Compound & Symmetry & Case & Functional & Remark & γ$_{surf}$ [J m-2] \\
\hline
SnAg$_3$La$_4$ & I4/mmm & (100) facet, 8.1 Å thick & LDA & doubtful: it includes the strain energy of another functional's geometry & 0.9 \\
ZrRa$_2$O$_4$ & I4/mmm & (001) facet, 13.8 Å thick & PBEsol & - & 0.4 \\
Pd2InSb & P21/c & (100) surface, 7.9 Å film & r2SCAN+SOC & doubtful: it includes the strain energy of another functional's geometry & 1.1 \\
ZnAuLaCa & F$\bar{4}$3m & (110) facet, 7.7 Å thick & PBEsol & - & 0.9 \\
Y3N2 & R-3m & (11-20) surface, 5.2 Å film & r2SCAN+SOC & doubtful: it includes the strain energy of another functional's geometry & 1.5 \\
NiRb$_2$As$_2$ & Cmcm & (100) facet, 10.2 Å thick & r2SCAN & doubtful: it includes the strain energy of another functional's geometry & 0.4 \\
PdCo$_5$ & P$\bar{3}$m1 & (11$\bar{2}$0) facet, 7.6 Å thick & HSE06 & doubtful: it includes the strain energy of another functional's geometry & 1.7 \\
In$_4$RuLa & Pmma & (001) facet, 22.2 Å thick & HSE06 & doubtful: it includes the strain energy of another functional's geometry & 1.0 \\
Pd$_2$ZrLaSb$_2$ & P$\bar{3}$m1 & (10$\bar{1}$0) facet, 7.9 Å thick & r2SCAN & - & 1.2 \\
BiAu$_2$BaSb & P4/nmm & (100) facet, 7.4 Å thick & SOGGA & doubtful: it includes the strain energy of another functional's geometry & 0.6 \\
RhTa & P2/m & (001) facet, 4.5 Å thick & PBEsol & - & 2.4 \\
Sn4BiTe5 & I4/m & (110) surface, 21.1 Å film & r2SCAN & - & 0.2 \\
MoPtNi2 & I4/mmm & (100) surface, 5.6 Å film & HSE06 & doubtful: it includes the strain energy of another functional's geometry & 2.6 \\
TaW3 & Immm & (010) surface, 9.0 Å film & HSE06 & doubtful: it includes the strain energy of another functional's geometry & 3.5 \\
SnAu$_2$BaSb & I$\bar{4}$m2 & (100) facet, 7.1 Å thick & r2SCAN & - & 0.6 \\
Cs2SeCl6 & Fm-3m & (110) surface, 3.6 Å film & HSE06 & - & 0.1 \\